| formula | space group | method | log moment slope with log volume | hydrostatic bulk modulus [GPa] |
|---|---|---|---|---|
| triclinic MgMn5Ti(PO4)6 | P1 | r2SCAN+U | 0.09 | 96.6 |
| orthorhombic La2MnScS5 | Cmc2_1 | r2SCAN meta-GGA | 0.21 | 73.9 |
| rhombohedral FePd2Ag | R-3m | r2SCAN meta-GGA | 0.25 | 150 |
| tetragonal YFePdSi2 | I-4m2 | r2SCAN meta-GGA | 1.50 | 126 |
| FeIr4Zn2Ge | P4/mmm | r2SCAN meta-GGA | 0.35 | 248 |
| monoclinic Co2Ni2Ir | C2/m | r2SCAN meta-GGA | 0.66 | 237 |
| SrCoGe2 | Cmcm | r2SCAN meta-GGA | 8.35 | 70.1 |
| Rh3Pt5 | P4/mmm | r2SCAN meta-GGA | 4.67 | 253 |